elementary step Mo(C$_2$H$_4$)Cl$_4$* + * → MoCl$_4$* + C$_2$H$_4$* on Mo(110)
functional: rev-vdW-DF2
remark: this method puts whole depositions too far uphill
reaction energy E$_{rxn}$, non-interacting separate adsorbates: -1.06 eV

elementary step C$_2$H$_5$* + * → CH$_3$* + CH$_2$* on Ru(0001)
functional: r2SCAN+rVV10//rev-vdW-DF2
remark: not checked against measurements
reaction energy E$_{rxn}$, non-interacting separate adsorbates: -0.47 eV